Calculated properties

## Si, In-vacancy complex, total magnetization (μB): 0 for q = +1, 1 for q = 0
DFT-r2SCAN results
remark: it has rearranged away from the named sites; this method missed its lab check
transition level above valence band (+1/0): 0.18 eV
transition level below conduction band (+1/0): 0.60 eV

## interstitial H in amorphous In-Ga-Zn oxide (In:Ga:Zn = 3:1:2), charge -1, with H bonded to In at 1.90 Å, In at 1.95 Å, and 2.47 Å from the nearest O
DFT-r2SCAN results
remark: a learned potential made the glass; this method's wavenumbers just missed their lab check
highest harmonic wavenumber of H: 1323 cm-1
Bader charge of H: -0.44 e

## CH2C(O)O* + O* -> CHC(O)O* + OH* on Ir (211)
RPBE//rev-vdW-DF2 results
activation barrier from the separately adsorbed reactants: 1.88 eV

## gaseous Si(NHSiMe3), name: (trimethylsilylamido)silicon
binary-encounter-Bethe (BEB) theory on Hartree-Fock orbitals with an ωB97M-V threshold results
remark: not checked against measurements
total electron-impact ionization cross section at 8 eV: 0.592 Å²
total electron-impact ionization cross section at 10 eV: 1.18 Å²
total electron-impact ionization cross section at 12 eV: 1.96 Å²
total electron-impact ionization cross section at 15 eV: 3.72 Å²
total electron-impact ionization cross section at 20 eV: 7.76 Å²
total electron-impact ionization cross section at 30 eV: 13.2 Å²

## 4H-SiC, Mg at the Si position, quasi-cubic Si site, spin moment 3 μB in charge state +1 and 2 μB in charge state 0
DFT-r2SCAN results
remark: such values missed their lab check
relaxation energy (charge +1, from the geometry of charge 0): 0.21 eV
Huang Rhys factor (charge +1, from the geometry of charge 0): 2.9
effective phonon energy (charge +1, along the +1/0 configuration coordinate): 56 meV
relaxation energy (charge 0, from the geometry of charge +1): 0.21 eV
Huang Rhys factor (charge 0, from the geometry of charge +1): 2.7
effective phonon energy (charge 0, along the +1/0 configuration coordinate): 62 meV

## the reaction Al(Me-amd)(CH3)2* → Al(CH3)2* + Me-amd* on Al-terminated RuAl(100), Me-amd: N,N'-dimethylacetamidinate
optB88-vdW//rev-vdW-DF2 results
remark: the same calculation in rev-vdW-DF2 missed its lab check
activation barrier from the adsorbed reactant: 0.78 eV
energy of the transition state relative to the gas-phase reactant: -1.16 eV

## *Al(CH3)3I + *ScI2 → *Al(CH3)2I + *Sc(CH3)I2 on the mixed Al/Sc-terminated Al3Sc(111) surface
rev-vdW-DF2 results
remark: this method missed its lab check; an adsorbate has partly split; the saddle is only one stage's, and another may be higher; DFT didn't follow the whole path
activation barrier from the separately adsorbed reactants: 0.25 eV

## wurtzite-structure AlN containing 8.33 at.% calcium and 8.33 at.% hafnium relative to total cations, single-domain, fully relaxed Al40Ca4Hf4N48 supercell, one special quasi-random structure
DFT-PBEsol results
remark: the same calculation in r2SCAN+rVV10 missed its lab check
piezoelectric constant d33: 10.7 pm/V
piezoelectric constant d31: -4.3 pm/V
piezoelectric constant d15: -3.9 pm/V
piezoelectric constant d33,f of a clamped film (along c): 6.88 pm/V

## antiparallel bilayer of WSi2N4 on MoSi2N4 in AbBcBbA AcCbCcA stacking, bottom-up stacking notation, uppercase anions, strained into a commensurate 1×1 cell
HSE06-D3(BJ) on r²SCAN+rVV10 geometries results
remark: not checked against measurements; sensitive to the layer spacing, which this method didn't relax
energy relative to AbBcBbA BaAcAaB stacking: 114.90 meV per unit cell

## Pt2Te3 in R-3m, r²SCAN geometry
r²SCAN + SOC results
remark: without dispersion, so weakly bound layers or chains may lie too far apart
mean Fermi velocity: 5.79 ×10⁵ m/s

## the reaction 3 Cu(P(CH3)3)Cp(g) + 4 Al(C2H5)3(g) → Cu3Al(s) + 3 AlCp(g) + 3 P(CH3)3(g) + 12 C2H4(g) + 6 H2(g)
RPBE//rev-vdW-DF2 results
remark: this method missed its lab check, putting depositions too far uphill
electronic reaction energy: 9.59 eV
reaction free energy with each gas at 1 bar (200 °C): -2.67 eV
reaction free energy with each gas at 1 bar (300 °C): -4.82 eV
reaction free energy with each gas at 1 bar (400 °C): -6.95 eV

## amorphous 1:1:4 indium-gallium-zinc oxide, O atom (bonded to 1 In, 1 Ga and 1 Zn; to 1 In, 1 Ga and 2 Zn without the defect; 2.60 Å from the defect) at interstitial H (charge -1; as a hydroxyl; nearest metals Zn at 2.2 Å, Zn at 2.4 Å, Zn at 2.4 Å, Ga at 2.6 Å and In at 2.9 Å)
LAK on r²SCAN geometries results
remark: such values missed their lab check; a learned potential made the glass; it may ionize in a larger cell; metals trap two of the electrons, and in HSE06 such forms are almost never as stable as charge +1
quadrupole coupling C_Q of ¹⁷O: 4.12 MHz